Calculated properties

Ir2Co8Ni (C2/m) by HSE06 → average DOS within approximately ±0.4 eV of the Fermi level 0.377 states/eV per atom, degree of spin polarisation around E_F -33.87 %, largest local magnetic moment (spin contribution) 2.199 μ_B